First-principles data

According to PBEsol, the (100) face of tetragonal europium platinum germanide (EuPtGe3) (space group I4mm, #107) (8.9 Å thick film) has a surface energy per unit area of 0.9 J m⁻². According to SCAN, the (001) face of tetragonal sodium tin selenide (Na4SnSe4) (space group P-421c, #114) (14.5 Å thick film) (remark: doubtful: it includes the strain energy of another functional's geometry) has a surface energy per unit area of 0.4 J m⁻². According to PBEsol, orthorhombic ordered Hg0.5Zn0.5S (space group Pmn21, #31) has a VRH shear modulus G of 23.54 GPa, an isotropic Young's modulus in the Voigt–Reuss–Hill (VRH) scheme of 63.29 GPa, a VRH Poisson's ratio of 0.344, a polycrystalline longitudinal elastic wave velocity v_l of 3.989 km/s and a transverse sound velocity v_t of the polycrystalline aggregate of 1.944 km/s. At the PBEsol+DMFT level, HfZrVS6 (space group R3) shows a largest lasting magnetic moment of any d shell in the paramagnetic regime of 1.069 μ_B and a max. instantaneous d moment of 1.905 μ_B. At the LDA level, a neutral H interstitial in TiTaRuAl5 (space group P4/mmm) (32-atom cell) shows a density of electronic states g(E) within roughly 0.4 eV on either side of the Fermi level of 0.614 states/eV per atom. At the MS-PBEl level, the Pb_{Ru} defect in B2 TiRu (space group Pm-3m, #221) (x_Pb = 12.5%) shows a density of electronic states g(E) within roughly 0.4 eV on either side of the Fermi level of 0.659 states/eV per atom. According to rev-vdW-DF2, a sheet of PtS2 (space group Pbca) (2 layers) has a cleaving energy of 0.4 J m⁻². At the HSE06 level, the neutral Mo_{Nb} defect in tetragonal Nb-W-Mo compound NbW6Mo (space group P4/mmm, #123) (cell size N_atoms = 32) shows a density of electronic states g(E) within roughly 0.4 eV on either side of the Fermi level of 0.317 states/eV per atom. At the r²SCAN level, tetragonal Sr-Zn compound Sr4Zn (space group I4/mmm, #139) shows a unit-cell parameter a of 4.037 Å and a lattice parameter c of 27.40 Å. According to r²SCAN, the (11-20) surface of AgCu3Al2 (space group P3m1) (6.9 Å film) has a work function of 4.3 eV. At the r²SCAN level, the neutral Sb_{Bi} defect in monoclinic barium zinc bismuth antimonide (BaZnBiSb) (space group C2/m, #12) (cell size N_atoms = 32) shows a density of electronic states g(E) within roughly 0.4 eV on either side of the Fermi level of 0.196 states/eV per atom. At the r²SCAN level, monoclinic lutetium scandium indium nitride (Lu2Sc2InN5) (space group C2, #5) shows a V/N of 13 Å³/atom.